DFT results

Ru(0001), with a quarter layer of O in hcp hollows (2×2), surface Ru atom (bonded to 9 Ru, and to F of the adsorbate; 1.2 Å below the adsorbate-free surface's top heavy atom; one of 2 alike) beside intact adsorbed MoF6, coverage 0.99 per nm²; r²SCAN+rVV10 (remark: partly dissociated, with a bond stretched by over 18%); shortest Ru–Ru bond length: 2.56 Å; max. Ru-Ru bond distance: 2.75 Å; substrate–adsorbate bond distance d(Ru–F): 2.13 Å